orthorhombic GeO4Ti (Cmcm, orthorhombic)
functional: HSE
calculated smallest direct gap: 3.36 eV
calculated SOC-corrected band gap: 3.11 eV

Ta2O5 (Pmmn)
functional: HSE
calculated electronic band gap: 3.9 eV
lab value: Ta2O5 (phase not stated): band gap = 4.0 eV